DFT results

reduced-density amorphous InGaZnO₄ (ρ = 5.24 g cm⁻³), O atom (bonded to 1 Ga and 2 Zn at 1.82 to 1.96 Å), quenched structure 3, no defects by r2SCAN with semicore states (remark: such values missed their lab check; a learned potential made the glass) → electric quadrupole coupling constant C_Q of the O-17 nucleus 4.52 MHz